1. La2Pd6B (No. 164): r2SCAN density of states within about 0.2 eV of the Fermi level 0.262 states/eV per atom
2. (100)-oriented GdCu2Ge2 surface (No. 139), 8.1 Å film: r2SCAN density of states within about 0.2 eV of the Fermi level 0.435 states/eV per atom, spin polarisation near the Fermi level 29.55 %, largest spin moment on one atom 6.960 μB
3. PtPdNi2, (11-20) film, about 8 Å thick: r2SCAN density of states within about 0.2 eV of the Fermi level 0.698 states/eV per atom, spin polarisation near the Fermi level -53.13 %, largest spin moment on one atom 1.182 μB
4. (11-20)-oriented CoCuSnBi surface (No. 156), 6.1 Å film: r2SCAN+rVV10 density of states within about 0.2 eV of the Fermi level 0.782 states/eV per atom
5. (100)-oriented Sr3PdP4 surface (No. 71), 11.5 Å film: r2SCAN density of states within about 0.2 eV of the Fermi level 0.500 states/eV per atom
6. (100)-oriented VPt4 surface (No. 87), 9.2 Å film: r2SCAN+SOC density of states within about 0.2 eV of the Fermi level 0.849 states/eV per atom
7. Ti3VC2N2 (No. 8): r2SCAN density of states within about 0.2 eV of the Fermi level 0.416 states/eV per atom
8. VPtGa (I4mm), (110) surface, 7.8 Å film: HSEsol density of states within about 0.2 eV of the Fermi level 0.560 states/eV per atom
9. (100)-oriented Au3GeSb surface (No. 2), 8.5 Å film: HSEsol density of states within about 0.2 eV of the Fermi level 0.279 states/eV per atom
10. (100)-oriented YTi2Al4 surface (No. 139), 6.8 Å film: r2SCAN density of states within about 0.2 eV of the Fermi level 1.050 states/eV per atom
11. (10-10)-oriented LuIrSn surface (No. 189), 12.9 Å film: HSE06 (remark: doubtful) density of states within about 0.2 eV of the Fermi level 0.487 states/eV per atom
12. (100)-oriented TiNb2B2 surface (No. 127), 12.2 Å film: PBEsol density of states within about 0.2 eV of the Fermi level 0.833 states/eV per atom
13. TaMoN2 (No. 187): PBEsol density of states within about 0.2 eV of the Fermi level 0.367 states/eV per atom, shear modulus (Hill average) 239.1 GPa, Young's modulus (Hill average) 588.6 GPa, elastic constant C11 596.9 GPa, elastic constant C12 230.0 GPa, elastic constant C13 205.6 GPa
14. (100)-oriented TiPd5Cu2 surface (No. 139), 9.8 Å film: r2SCAN+SOC density of states within about 0.2 eV of the Fermi level 0.333 states/eV per atom
15. (0001)-oriented Au2Bi3 surface (No. 194), 20.0 Å film: rev-vdW-DF2 density of states within about 0.2 eV of the Fermi level 0.525 states/eV per atom
16. (11-20)-oriented CoCu2 surface (No. 187), 7.4 Å film: r2SCAN+rVV10 density of states within about 0.2 eV of the Fermi level 0.477 states/eV per atom, largest spin moment on one atom 2.070 μB
17. SrPdMnGe2 (I-4m2): HSE06 density of states within about 0.2 eV of the Fermi level 0.332 states/eV per atom, spin polarisation near the Fermi level 22.59 %, largest spin moment on one atom 4.053 μB
18. (10-10)-oriented LaPdIn surface (No. 189), 19.7 Å film: optPBE-vdW density of states within about 0.2 eV of the Fermi level 0.826 states/eV per atom
19. (100)-oriented BaMnRhP2 surface (No. 119), 5.9 Å film: HSE06 density of states within about 0.2 eV of the Fermi level 0.174 states/eV per atom, spin polarisation near the Fermi level -8.10 %, largest spin moment on one atom 3.643 μB
20. beta-Nb2C: r2SCAN density of states within about 0.2 eV of the Fermi level 0.421 states/eV per atom
21. HfIrCoAl (F-43m), (110) surface, 8.7 Å film: vdW-DF-cx density of states within about 0.2 eV of the Fermi level 0.594 states/eV per atom, largest spin moment on one atom 0.001 μB
22. BaNiGe (No. 129): LDA density of states within about 0.2 eV of the Fermi level 0.668 states/eV per atom
23. (010)-oriented DyWB4 surface (No. 55), 11.6 Å film: PBEsol density of states within about 0.2 eV of the Fermi level 1.137 states/eV per atom, spin polarisation near the Fermi level -70.53 %, largest spin moment on one atom 4.798 μB
24. Mg4PdZn2 (R-3m): PBEsol density of states within about 0.2 eV of the Fermi level 0.316 states/eV per atom, shear modulus (Hill average) 22.06 GPa, Young's modulus (Hill average) 58.56 GPa, elastic constant C11 102.9 GPa, elastic constant C12 54.23 GPa, elastic constant C13 23.45 GPa